First-principles data

We ran LDA on LaYO3 in Pnma and found that its theoretical band gap is 4.38 eV.

We ran LDA on InGaO3 in R3c and found that its theoretical band gap is 1.64 eV. As measured, InGaO3 (β-Ga2O3 type, C2/m) has a band gap of 3.3 eV (approximate).

We ran GGA-PBE on Ti3Ta3Al2C4 in P-3m1 ((11-20) biaxial strain, ε∥ = +1.6%, ε⊥ = 0) and found that its theoretical band gap is 0.00 eV.

We ran GGA-PBE on ordered Ta1.5Nb1.5Ga2 in Amm2 and found that its theoretical band gap is 0.00 eV.